First-principles data

compound, case, method, remark, (+1/0) charge transition level above the VBM of monolayer WSe₂ [eV], (+1/0) CTL below the CBM of monolayer WSe₂ [eV], +1/0 CTL referenced to the VBM of amorphous Al₂O₃ [eV], "EC − Et (+1/0, a-Al₂O₃) [eV]"
an O vacancy near the interface of amorphous Al2O3 on monolayer WSe2, "1.7 Å into the amorphous Al2O3 from interface 1, at a site bonded to 3 Al", HSE06+D3(BJ), one site in one model; one charge is only metastable; this method missed its lab check, -0.08, 1.83, 2.31, 3.13